| Crystal | Space group | Method | Result |
|---|---|---|---|
| Zr2FeSi2 | C2/m, No. 12 | r²SCAN | elastic modulus c44 110 GPa; elastic modulus c55 97.5 GPa; elastic modulus c66 115 GPa; elastic modulus c15 -13.1 GPa; elastic modulus c25 8.4 GPa; elastic modulus c35 5.3 GPa |
| Li6Co2OF11 | P1, No. 1 | HSE | largest unsigned sphere-projected magnetic moment among cobalt sites 3.15 Bohr magnetons; largest unsigned sphere-projected magnetic moment among oxygen sites 0.24 Bohr magnetons; largest unsigned sphere-projected magnetic moment among fluorine sites 0.14 Bohr magnetons |